Calculated properties

With r2SCAN+rVV10//rev-vdW-DF2, we obtain for Hf(cyclo[CCHCHCHCH])Cp(NH)Cl adsorbed on Hf/N-terminated HfN(100) (remark: the same calculation in rev-vdW-DF2 missed its lab check) a formation energy (against Hf(s), CH4(g), HCl(g), NH3(g) and H2(g)) of 5.22 eV. Calculations on Mo(acac)2* on the Mo(111) surface (acac: acetylacetonate) with RPBE//rev-vdW-DF2 (remark: the same calculation in rev-vdW-DF2 missed its lab check) yield a formation energy (against Mo(s), CH4(g), H2O(g) and H2(g)) of 9.99 eV. With hybrid DFT (HSE06), we obtain for Ga substituting for As near the interface of Al₂O₃ with the cation-terminated In₀.₅Ga₀.₅As(001) surface (4.7 Å into the In0.5Ga0.5As from interface 2, the lower cation-terminated (001) face of In0.5Ga0.5As against Al2O3, at a site bonded to 2 Ga + 2 In, Fermi level at the VBM of In0.5Ga0.5As, against α-Ga and grey As) (remark: one site in one model; not converged with the cell's size; a hybrid's energy for a metal is a doubtful reference; not checked against measurements) a formation energy (charge +2) of 2.47 eV and a formation energy (charge 0) of 2.21 eV. With RPBE//rev-vdW-DF2, we obtain for CH₃CHI adsorbed on Ru(0001) already carrying 2.9 PF₃ adsorbates per square nanometre (in-plane cell area 1.02 nm²) (remark: the same calculation in rev-vdW-DF2 missed its lab check on clean surfaces; an adsorbed state may be short-lived) a formation energy (against CH4(g), HI(g) and H2(g)) of 3.41 eV and a change in adsorption energy from the clean surface (positive if weaker) of 0.08 eV. Calculations on HCO adsorbed on a (211) iridium surface already carrying 1.6 ethylcyclopentadienyl ligands per square nanometer (in-plane cell area 1.82 nm²) with optB88-vdW//rev-vdW-DF2 (remark: the same calculation in rev-vdW-DF2 missed its lab check on clean surfaces) yield a formation energy (against CH4(g), H2O(g) and H2(g)) of 0.58 eV. Calculations on Si on Hf's site near the interface of HfO2/SiO2 on Si(001) (4.5 Å into the amorphous HfO2 from interface 3, the second interface of SiO2 with HfO2, at a site bonded to 7 O, Fermi level at the VBM of Si, against Si and hcp Hf) with HISS (remark: one site in one model; includes a wider rearrangement of the stack; not converged with the cell's size; a hybrid's energy for a metal is a doubtful reference; not checked against measurements) yield a formation energy (charge 0) of 3.32 eV. Calculations on an interstitial H atom near the interface of an Al₂O₃ layer on Ge(001) (4.6 Å into the amorphous Al2O3 from interface 1, the upper (001) face of Ge against Al2O3, bonded to 1 O at charge +1, bonded to 2 Al at charge -1, Fermi level at the VBM of Ge, against H2 molecules) with hybrid DFT (HSE06) (remark: one site in one model; not checked against measurements) yield a formation energy (charge -1) of 2.86 eV. With HISS, we obtain for an N vacancy near the interface of SiO2 on Si3N4 (model 2) (6.3 Å deep in amorphous Si₃N₄ measured from interface 2, site bonded to 3 Si atoms, Fermi level at its own VBM, N₂ molecules as reservoir) (remark: one site in one model; its rebonding leaves an atom further out short of a bond; not checked against measurements) a formation energy (charge +3) of -1.20 eV. Calculations on V_Ga close to the coherent Al₀.₅Ga₀.₅N/GaN(0001) heterointerface, Al₀.₅Ga₀.₅N strained to GaN (1.0 Å into GaN from interface 1, Ga-face (0001) GaN against Al₀.₅Ga₀.₅N, site bonded to 4 N, E_F at the GaN VBM, μ_Ga from α-Ga) with DFT (r2SCAN) (remark: one site in one model; a broken-symmetry spin state; not checked against measurements) yield a formation energy (charge +1) of 7.39 eV. Calculations on a near-interfacial H_i defect in the SiO₂-on-4H-SiC(112̄0) structure (6.8 Å into the 4H-SiC from interface 1, bonded to 1 C + 1 Si at charge +1, bonded to 4 Si at charge -1, Fermi level at the VBM of 4H-SiC, against H2 molecules) with HISS (remark: one site in one model; its depth differs with its charge; not checked against measurements) yield a formation energy (charge -1) of 4.69 eV. Calculations on CH3C(N)NC adsorbed on Al/Ru-terminated RuAl(110) with RPBE//rev-vdW-DF2 (remark: the same calculation in rev-vdW-DF2 missed its lab check) yield a formation energy (against CH4(g), NH3(g) and H2(g)) of 4.84 eV. With RPBE//rev-vdW-DF2, we obtain for atomic H adsorbed on Al/Ni-terminated NiAl(110) precovered with 3.2 CH2CHCH2 per nm² (0.94 nm² cell) (remark: the same calculation in rev-vdW-DF2 missed its lab check on clean surfaces; the layer rearranges into a lower form than its reference) a formation energy (against H2(g)) of -0.24 eV and a change in adsorption energy from the clean surface (positive if weaker) of -0.06 eV.